DFT results

## O9 Pb1 Si4 [P-6c2]
PBEsol results
volume: 12.0 Å3/atom

## pyrochlore Eu2Hf2O7, neutral missing O atom (VO) (next to 2 Hf), 44-site supercell
HSE06 results
M_tot per cell: 50 μB
maximum spin magnetic moment on a single atom: 6.233 μB

## Hf2 Mg1 S4 [C2/m], (001)-oriented surface, film thickness 11.0 Å
BLYP results
remark: doubtful
density of states N(E) averaged over approximately EF ± 0.2 eV: 0.438 states/eV per atom

## CaPtH4 [Immm], (100) surface, 11.6 Å film
r²SCAN results
surface energy σ: 0.61 J/m²